Calculated properties

## zinc-blende ZnS(110), with one H2S for each top Zn, a third of them split into SH and H, surface S atom (bonded to H and Zn, and to Zn of the adsorbate; 0.1 Å below the adsorbate-free surface's top heavy atom; one of 2 alike) beside the adsorbed product of the step S-H* + ZnEt2 → S-ZnEt* + C2H6, coverage 0.82 per nm²
r2SCAN+rVV10 results
remark: the surface is metastable, as it has a lower form; the product may have lower forms
d(S–H): 1.34 Å
d(S–Zn): 2.30 Å
surface–adsorbate S–Zn bond length: 2.41 Å